When a C dangling bond (backed by three Si) with added SH near the interface of Al2O3 on 4H-SiC(0001) (at a depth of 1.1 Å in 4H-SiC, measured from interface 2 between its C face (000$\bar{1}$) and Al$_2$O$_3$) is calculated with HSE (remark: one site in one model; the site was built around H, so may be tight; a lower structure may be missing; the passivant doesn't stay bonded at the defect; the defect moves or rebonds away from this site; its depth differs with its charge; not checked against measurements), the binding energy of SH at the defect relative to a free SH radical (positive if bound), same charge -1 before and after is -1.20 eV and the binding energy (positive if bound) relative to a free SH radical (Fermi level at the CBM of 4H-SiC) is -0.99 eV.

We ran HSE on a Si dangling bond (backed by three Si, a centre of the Pb family) with added SH near the interface of Si$_4$O$_5$N$_2$ on (001)-oriented Si (distance from interface 1 into the Si: 0.9 Å) (remark: one site in one model; the site was built around H, so may be tight; a lower structure may be missing; not checked against measurements) and found that its binding energy of SH at the defect relative to a free SH radical (positive if bound), same charge 0 before and after is 1.20 eV, its E$_b$(SH) relative to the isolated SH radical, E$_b$ > 0 if bound, E$_F$ = E$_V$ of Si is 1.20 eV, its binding energy (positive if bound) relative to a free SH radical, Fermi level at mid-gap of Si is 1.20 eV and its binding energy of SH relative to the free radical (positive = bound), Fermi energy at the Si conduction band edge is 1.16 eV.